{"compound": "RuF* → Ru* + F* on O-precovered Ru(0001) (11.8 O/nm²)", "system": "1.02 nm² cell", "method": "RPBE//rev-vdW-DF2", "remark": "this method puts whole depositions too far uphill; the products may have a lower form, or attract", "reaction energy for separately adsorbed reactants and products [eV]": 1.33}